1. NaSbH2Cl8 (C2/m): r2SCAN+rVV10 Vzz(Na) -0.44 ×10²¹ V/m², ηQ(Na) 0.05, magnitude of CQ(Na) 1.12 MHz, max. NQR freq. (Na) 0.559 MHz, Vzz(Sb) -4.01 ×10²¹ V/m², ηQ(Sb) 0.04
2. Pt4Cu5Ge (P-1): DFT (r2SCAN) Vzz(Ge) 9.97 ×10²¹ V/m², ηQ(Ge) 0.26, magnitude of CQ(Ge) 47.2 MHz, max. NQR freq. (Ge) 7.83 MHz
3. Na2CuHgF6 (P2_1/c): r2SCAN+U Vzz(Na) -0.88 ×10²¹ V/m², ηQ(Na) 0.66, magnitude of CQ(Na) 2.21 MHz, max. NQR freq. (Na) 1.19 MHz, Vzz(Cu) -20.1 ×10²¹ V/m², ηQ(Cu) 0.02
4. Ge3MoF9 (Cc): r2SCAN+U Vzz(Mo) 2.33 ×10²¹ V/m², ηQ(Mo) 0.78, magnitude of CQ(Mo) 1.24 MHz, max. NQR freq. (Mo) 0.341 MHz